Calculated properties

rhombohedral YCo₂Cu [R3̄m] by PBEsol => net magnetic moment μ 0.50 μ_B/atom
Fe5B2P [I4/mcm] by r²SCAN => K0 207 GPa